Q: What does RPBE give for trigonal TaW2Mo3C6 (space group P3m1) (remark: doubtful: it includes the strain energy of another functional's geometry)?
A: The heat of formation is -0.2 eV/atom.

Q: What does PBE give for orthorhombic ZrGe2SiO8 (space group Amm2)?
A: The relative energy E_rel (reference: Pmmm ordering) is -20.31 meV atom⁻¹.

Q: What does PET-OMat-S (machine-learned potential) give for tetragonal AuIn (space group P4/mmm)?
A: The heat of formation is -0.1 eV/atom.
Experiment gives AuIn (phase not stated) a formation enthalpy of -10.8 kcal/mol (298.15 K).

Q: What does PET-MAD-S 1.6 (machine-learned potential) give for orthorhombic silver arsenide (space group Pmm2) (under biaxial strain of +2% in the (001) plane)?
A: The average volume per atom is 18 Å³ per atom.

Q: What does PBE give for tetragonal WNi (space group P4/mmm)?
A: The average volume per atom is 13 Å³ per atom.

Task: estimate the r2SCAN result for orthorhombic Nb3Al5 (space group Pmmm).
Answer: crystallographic density D_x 5.301 g/cm^3, average distance from each atom to its closest neighbor 2.756 Å, lattice constant a 3.864 Å, cell length b 4.032 Å, c 8.317 Å and mean distance between the niobium site and the 12 closest atoms 2.856 Å

Q: What does PBE give for Ta4GeAlC2 (space group P-6m2) (on the lattice of Zr4GeAlC2)?
A: The computed VBM–CBM gap is 0.0 eV.

Task: estimate the PBE result for trigonal Hg4S2SeTe (space group P3m1) (ordered P3m1 structure with 40% unlike-atom pairs).
Answer: average volume per atom 30 Å³ per atom

Task: estimate the revPBE result for rhombohedral potassium bismuth sulfide (space group R-3m).
Answer: softest optical mode frequency at q = 0 (negative if unstable) 67.99 cm^-1

Q: What does LDA give for α-aluminum hydride (uniaxial strain ε = +2% along [0001])?
A: The strain energy is 1.122 meV atom⁻¹ and the σ (uniaxial, tension positive) is 2.325 GPa.

Q: What does r2SCAN give for trigonal Sn3CO8 (space group P3m1) (remark: doubtful: it includes the strain energy of another functional's geometry)?
A: The heat of formation is -1.1 eV/atom.

Task: estimate the LDA result for cubic Mn3RhN (space group Pm-3m).
Answer: density of states N(E) averaged over approximately E_F ± 0.2 eV 1.230 states/eV per atom

Task: estimate the PBEsol result for orthorhombic BaPbSn2O6 (space group Pmm2).
Answer: CBM effective mass 0.23 m₀

Task: estimate the PBEsol result for SnPtCo2O4 (space group C2/m) (+1.6% biaxial strain in the (001) plane).
Answer: density of states N(E) averaged over approximately E_F ± 0.2 eV 0.257 states/eV per atom and average of the two in-plane principal stresses (tension taken as positive) 5.682 GPa

Q: What does PBEsol give for trigonal GeBi2Sb2S7 (space group P3m1)?
A: The hole eff. mass (directional harmonic avg.) is 0.406 m₀.

Q: What does PBE give for Fe5NiO8 (space group R-3m) (remark: not the ground state)?
A: The lattice constant a is 5.960 Å, the c is 14.67 Å, the crystallographic density D_x is 5.144 g/cm^3, the average distance from each atom to its closest neighbor is 1.961 Å, the shortest Fe nearest-neighbour distance is 1.917 Å and the largest Fe–ligand distance in the first coordination shell is 2.068 Å.

Task: estimate the r2SCAN result for BaSi6N8 (space group Imm2) (+0.5% biaxial strain in the (100) plane).
Answer: computed lowest direct bandgap 4.149 eV

Q: What does r2SCAN give for tetragonal BaCaTi2O6 (space group P4/mmm) (+4.5% [110]/[001] shear strain)?
A: The computed VBM–CBM gap is 2.2 eV.

Q: What does r2SCAN give for rhombohedral lithium hexafluorobismuthate (space group R-3) (remark: doubtful)?
A: The hole eff. mass (directional harmonic avg.) is 6.717 m₀.

Q: What does PBE+U give for tetragonal BaTbMn2O5 (space group P4/nmm)?
A: The lattice constant a is 5.618 Å and the c is 7.766 Å.

Task: estimate the r2SCAN result for GeSb (space group Pm-3m).
Answer: crystallographic density D_x 7.123 g/cm^3, average distance from each atom to its closest neighbor 3.088 Å, lattice constant a 3.565 Å and mean distance between the germanium site and the 8 closest atoms 3.088 Å

Q: What does PBEsol give for trigonal Zn6S5Se (space group P3m1)?
A: The average volume per atom is 20 Å³ per atom.

Task: estimate the RPBE result for orthorhombic Ga2BP3 (space group Imm2) (under biaxial strain of +1.5% in the (001) plane).
Answer: hole eff. mass (directional harmonic avg.) 0.247 m₀

Q: What does LDA give for trigonal SiGe (space group P-3m1)?
A: The average volume per atom is 21 Å³ per atom.